Within r2SCAN+rVV10, CsCu3Se2 in C2/m is found to have a formation energy of -0.5 eV/atom.